{"compound": "clean (110) surface of tungsten", "system": "inhibitor layer of trichloro(propyl)silane (bound by Si(nPr)Cl3 → SiC3H7* + 3 Cl*), supercell area 1.48 nm², surface density 0.7 molecules per nm²", "method": "r²SCAN+rVV10", "mean length of the Si-W bonds to the surface [Å]": 2.63, "mean Bader charge of a molecule's largest adsorbed fragment [e]": -0.25, "change in the cell's dipole moment from the uninhibited surface (positive if its positive end points outward) [e Å]": 0.46}